First-principles data

B2 HfRh by AM05 => spin moment at the Rh site 0.00 Bohr magnetons